Computed values

[DFT (r2SCAN)] Tl2HSeBr [P21/m]: mean electronic dielectric constant ε_∞ = 6.019, static refractive index n(0) averaged over directions = 2.453
[DFT-PBEsol] Zn4S2SeTe [P-4m2] (remark: doubtful): mean electronic dielectric constant ε_∞ = 7.286, average lattice thermal conductivity at 300 K = 11.60 W m⁻¹ K⁻¹, κ_L perpendicular to c at 300 K = 12.84 W m⁻¹ K⁻¹, lattice thermal conductivity parallel to c (300 K) = 9.117 W m⁻¹ K⁻¹, average κ_L at 300 K (isotopically pure) = 12.07 W m⁻¹ K⁻¹, static refractive index n(0) averaged over directions = 2.699